First-principles data

compound, functional, remark, result
Ca₂ZnN₂(001) with an Ar(100) overlayer, r2SCAN+rVV10, -, work of separation 0.17 J/m^2; shortest distance across the interface 3.27 Å; interfacial dipole -0.48 eV
PtSb(101̄0) with a MoC(101̄1) overlayer, r2SCAN+rVV10, -, work of separation 1.96 J/m^2; shortest distance across the interface 2.24 Å; work function of MoC minus that of PtSb -0.63 eV
Pm-3m HfRu(110) on R3c BiFeO3(11-20), r2SCAN+rVV10, this method failed a lab check: work of separation, work of separation 3.85 J/m^2
Sn(100)/B-terminated CuAl2-type Ta₂B(001) stack, r2SCAN+rVV10, -, work of separation 2.03 J/m^2; adhesion work (no more than twice the surface energy of the metal) 1.19 J/m^2; equilibrium contact angle 0 °; interlayer distance at the interface 1.94 Å
W(110) on Zr-ended Zr2SnC(0001) (211 MAX structure), r2SCAN+rVV10, -, work of separation 4.68 J/m^2; adhesion work (no more than twice the surface energy of the metal) 4.68 J/m^2; equilibrium contact angle 79 °; interlayer distance at the interface 2.56 Å
Cu₃TaSe₄(110) with a RuSb₂(110) overlayer, r2SCAN+rVV10, -, work of separation 0.71 J/m^2; shortest distance across the interface 2.57 Å; interfacial dipole 0.30 eV
CuAu(101)/molybdenum disilicide-type MoSi₂(001) stack, r2SCAN+rVV10, -, work of separation 2.62 J/m^2; adhesion work (no more than twice the surface energy of the metal) 2.62 J/m^2; equilibrium contact angle 30 °; interlayer distance at the interface 1.91 Å
Sb₂AsS₂(201̄) with a tetragonal ZrO₂(001) overlayer, r2SCAN+rVV10, -, work of separation 0.39 J/m^2; shortest distance across the interface 2.74 Å; interfacial dipole 0.03 eV
Pm-3m Ti3AlC(111) on Immm CsS(010), r2SCAN+rVV10, this method failed a lab check: work of separation, work of separation 1.55 J/m^2
InGaAs₂(100) [zincblende (110)] with a PaIr₃(110) overlayer, r2SCAN+rVV10, this method failed a lab check: work of separation, work of separation 3.20 J/m^2
Pbca ZnAs(100) on Ia-3 Lu2O3(100), r2SCAN+rVV10, -, work of separation 1.19 J/m^2; shortest distance across the interface 1.98 Å; interfacial dipole 1.02 eV
Pd₂Si(112̄1) with an Y₂BiO₂(101) overlayer, r2SCAN+rVV10, -, work of separation 1.37 J/m^2; shortest distance across the interface 1.72 Å; work function of Y₂BiO₂ minus that of Pd₂Si -3.04 eV